| formula | symmetry | case | theory | remark | result |
|---|---|---|---|---|---|
| CaIn2O4 | Fd-3m | interstitial O | r2SCAN with HSE06 band edges | - | unpaired electrons (charge +2) 2; unpaired electrons (charge +1) 1; unpaired electrons (charge 0) 0.00; unpaired electrons (charge -1) 1; unpaired electrons (charge -2) 0.00 |
| As₂S₂Se(1 0 1) surface | P2₁/c, No. 14 | terminated by AsSeS over As₂S₂, from the bulk band edges | r2SCAN+rVV10 | - | ionization potential 5.87 eV |
| LiCaTmF6 | P42nm | interstitial F | hybrid DFT (HSE06) | 4f levels left out | transition level above valence band (+1/-1) 1.09 eV; transition level below conduction band (+1/-1) 8.16 eV |
| AgAl₂CuTe₄ | I-4, No. 82 | Teᵢ defect | r2SCAN+rVV10 with HSE06 band edges | further charges may be stable | unpaired electrons (charge +1) 1; unpaired electrons (charge 0) 0.00; unpaired electrons (charge -2) 0.00 |